First-principles data

LuPt2Si2 [I4/mmm] by r2SCAN → formation enthalpy -1.02 eV/atom
TlMnInF6 [P-31c] by HSE06 → computed minimum vertical gap between the valence and conduction bands 4.45 eV, computed electronic band gap Eg with SOC included 4.21 eV
Ti6CuGa [P4/mmm] by r2SCAN (remark: metallic, and in good metals electrons carry most of the heat) → B/G 2.11, longitudinal sound velocity 5.84 km s⁻¹, transverse sound velocity 3.15 km s⁻¹, vm 3.51 km s⁻¹, Debye temperature 416 K, κL,min 1.1 W/(m·K)
PaCoPN [P4/nmm] by r2SCAN → formation enthalpy -1.42 eV/atom